r2SCAN meta-GGA predicts that MoN₂TiV₂ [No. 44] has a density of states within about 0.4 eV of the Fermi level of 0.620 states/eV per atom.